Calculated properties

Calculations on N bound to a monovacancy in gold (space group Fm-3m, no. 225) with r2SCAN+rVV10 on rescaled r2SCAN geometries (remark: not checked against measurements) yield a common logarithm of the vacancy content per matrix atom that puts half of the N in N–vacancy complexes at 100 °C of -3.6, a common logarithm of the vacancy content per matrix atom that puts half of the N in N–vacancy complexes at 400 °C of -2.4 and a common logarithm of the vacancy content per matrix atom that puts half of the N in N–vacancy complexes at 800 °C of -1.8.